Simulation summary

r²SCAN+rVV10 predicts that Co₅Sn₇ (space group I4mm) has a density of states N(E) averaged over approximately EF ± 0.4 eV of 0.555 states/eV per atom.
DFT (r2SCAN) gives a neutral V-on-Te antisite (site 2 of 4) in WMo2VTe8 (space group Pmm2) (24-atom cell) a density of states N(E) averaged over approximately EF ± 0.4 eV of 0.318 states/eV per atom, a spin polarisation near the Fermi level of -11.09 %, a total spin magnetic moment of the cell of 2.546 μB and a largest local spin magnetic moment μ_spin of 1.742 μB.
DFT (r2SCAN) predicts that a magnesium atom occupying a gold lattice site (Mg_Au) in α-TiAu (substituted fraction x = 1/16) has a density of states N(E) averaged over approximately EF ± 0.4 eV of 0.533 states/eV per atom.
DFT-PBEsol predicts that Mn substituting for Ir (11-fold site) in Ir3Si2 (space group P-3m1) (1 in 18) has a density of states N(E) averaged over approximately EF ± 0.4 eV of 0.261 states/eV per atom, a spin polarisation near the Fermi level of -22.26 %, a total spin magnetic moment of the cell of 2.315 μB and a largest local spin magnetic moment μ_spin of 2.332 μB.
hybrid DFT (HSE06) gives Ta₄NbW₁₁ (space group P4̄m2) a density of states N(E) averaged over approximately EF ± 0.4 eV of 0.403 states/eV per atom.
DFT (LDA) predicts that Zr3PtRhPdAlIn2 (space group Pm) has a density of states N(E) averaged over approximately EF ± 0.4 eV of 0.424 states/eV per atom.
DFT-PBEsol gives Zr12PdIn3 (space group P4/mmm) a density of states N(E) averaged over approximately EF ± 0.4 eV of 1.010 states/eV per atom.
DFT-PBEsol predicts that a lead atom occupying a manganese lattice site (Pb_Mn) in B2 NiMn (space group Pm3̄m) (substituted fraction x = 1/16) has a density of states N(E) averaged over approximately EF ± 0.4 eV of 0.812 states/eV per atom, a spin polarisation near the Fermi level of -37.61 %, a total spin magnetic moment of the cell of 63.91 μB and a largest local spin magnetic moment μ_spin of 3.482 μB.
hybrid DFT (HSE06) predicts that a neutral W vacancy (site 2 of 3) in TaW3S2Se6 (space group Pmm2) (24-atom cell) has a density of states N(E) averaged over approximately EF ± 0.4 eV of 0.198 states/eV per atom.
DFT (r2SCAN) predicts that neutral interstitial nitrogen (Nᵢ) in HfN (space group P6₃/mmc) (36-atom supercell) has a density of states N(E) averaged over approximately EF ± 0.4 eV of 0.212 states/eV per atom.
DFT (r2SCAN) predicts that a neutral missing hafnium atom (V_Hf) in HfRu₂FeC (space group P4/mmm) (30-atom supercell) has a density of states N(E) averaged over approximately EF ± 0.4 eV of 0.587 states/eV per atom, a spin polarisation near the Fermi level of -22.79 %, a total spin magnetic moment of the cell of 15.6 μB and a largest local spin magnetic moment μ_spin of 2.479 μB.
DFT (r2SCAN) gives a niobium atom occupying a tantalum lattice site (Nb_Ta) (site 1 of 2) in TiTaC (space group R3m) (substituted fraction x = 1/8) a density of states N(E) averaged over approximately EF ± 0.4 eV of 0.608 states/eV per atom.
DFT-PBEsol gives Ge substituting for As (3-fold site) in MoNiAs (space group P-62m) (1 in 9) a density of states N(E) averaged over approximately EF ± 0.4 eV of 0.706 states/eV per atom.
DFT (r2SCAN) predicts that an iron atom occupying a copper lattice site (Fe_Cu) (next to 6 Ag and 6 Cu) in Ag₂Cu₃ (space group P4₂/m) (substituted fraction x = 1/18) has a density of states N(E) averaged over approximately EF ± 0.4 eV of 0.312 states/eV per atom, a spin polarisation near the Fermi level of -12.11 %, a total spin magnetic moment of the cell of 3.018 μB and a largest local spin magnetic moment μ_spin of 3.121 μB.
WC predicts that the (110) surface of PtGe2 (space group Pnnm) (8.5 Å film) has a density of states N(E) averaged over approximately EF ± 0.4 eV of 0.362 states/eV per atom.
DFT-PBEsol gives a silicon atom occupying an aluminum lattice site (Si_Al) (next to 2 Al and 6 Au) in La₂Au₇Al₃ (space group P2/m) (substituted fraction x = 1/6) a density of states N(E) averaged over approximately EF ± 0.4 eV of 0.441 states/eV per atom.
MS-B86bl gives a neutral Hf-on-V antisite in HfZrV4 (space group F-43m) (24-atom cell) a density of states N(E) averaged over approximately EF ± 0.4 eV of 1.744 states/eV per atom.
DFT (r2SCAN) predicts that a rhodium atom occupying a cobalt lattice site (Rh_Co) in SrCo₂PAs (space group I4mm) (substituted fraction x = 1/10) has a density of states N(E) averaged over approximately EF ± 0.4 eV of 0.517 states/eV per atom, a spin polarisation near the Fermi level of 22.00 %, a total spin magnetic moment of the cell of 5.811 μB and a largest local spin magnetic moment μ_spin of 0.694 μB.
hybrid DFT (HSE06) predicts that ordered Si₃.₅Ge₁.₅C₂ (space group P1) has a density of states N(E) averaged over approximately EF ± 0.4 eV of 0.065 states/eV per atom.
r²SCAN+SOC predicts that Sc₄ZnPt₇ (space group C2) (long dopant–dopant distance) has a density of states N(E) averaged over approximately EF ± 0.4 eV of 0.315 states/eV per atom.
HSEsol+SOC predicts that a chlorine atom occupying a nitrogen lattice site (Cl_N) (next to 6 Mo) in TiMoAlN (space group P3̄m1) (substituted fraction x = 1/8) has a density of states N(E) averaged over approximately EF ± 0.4 eV of 0.367 states/eV per atom.
hybrid DFT (HSE06) predicts that ScRh₂Pt (space group P4/mmm) has a density of states N(E) averaged over approximately EF ± 0.4 eV of 0.577 states/eV per atom, a Hill-averaged shear modulus GH of 114.6 GPa, an E_Hill of 291.8 GPa, an elastic constant C11 of 326.0 GPa, an elastic constant C12 of 153.7 GPa and an elastic constant C13 of 162.8 GPa.
BEEF-vdW predicts that GdPd₂Si₂ (space group Fmmm) has a density of states N(E) averaged over approximately EF ± 0.4 eV of 0.594 states/eV per atom, a spin polarisation near the Fermi level of -18.54 % and a largest local spin magnetic moment μ_spin of 6.775 μB.
hybrid DFT (HSE06) predicts that a substitutional beryllium dopant (Be_Bi) in rhombohedral Bi (space group R3̄m) (substituted fraction x = 1/32) has a density of states N(E) averaged over approximately EF ± 0.4 eV of 0.196 states/eV per atom.
TASK predicts that MgPt₅P (space group P4/mmm) has a density of states N(E) averaged over approximately EF ± 0.4 eV of 0.360 states/eV per atom.
DFT (r2SCAN) gives Co5Ni3 (space group I-4m2) a density of states N(E) averaged over approximately EF ± 0.4 eV of 0.844 states/eV per atom, a spin polarisation near the Fermi level of -69.45 % and a largest local spin magnetic moment μ_spin of 1.990 μB.
mBEEF gives TiNbFe₄ (space group F4̄3m) (remark: doubtful) a density of states N(E) averaged over approximately EF ± 0.4 eV of 0.897 states/eV per atom, a spin polarisation near the Fermi level of -22.63 % and a largest local spin magnetic moment μ_spin of 2.284 μB.
DFT (r2SCAN) predicts that PtNi₆ (space group R3̄) has a density of states N(E) averaged over approximately EF ± 0.4 eV of 1.154 states/eV per atom, a spin polarisation near the Fermi level of -75.11 % and a largest local spin magnetic moment μ_spin of 0.821 μB.
DFT (r2SCAN) predicts that Fe substituting for Mo in Ta2MoPd (space group P4/mmm) (1 in 8) has a density of states N(E) averaged over approximately EF ± 0.4 eV of 0.785 states/eV per atom, a spin polarisation near the Fermi level of 1.03 %, a total spin magnetic moment of the cell of 1.842 μB and a largest local spin magnetic moment μ_spin of 2.253 μB.
TM predicts that AlB2-type TiB₂ has a density of states N(E) averaged over approximately EF ± 0.4 eV of 0.141 states/eV per atom.
DFT (r2SCAN) gives a rhodium atom occupying an iridium lattice site (Rh_Ir) (site 2 of 3) in V₃Ir₅ (space group Amm2) (substituted fraction x = 1/20) a density of states N(E) averaged over approximately EF ± 0.4 eV of 0.796 states/eV per atom.
DFT-PBEsol predicts that a tin atom occupying a niobium lattice site (Sn_Nb) in Nb₃Rh (space group Pm3̄n) (substituted fraction x = 1/24) has a density of states N(E) averaged over approximately EF ± 0.4 eV of 0.868 states/eV per atom.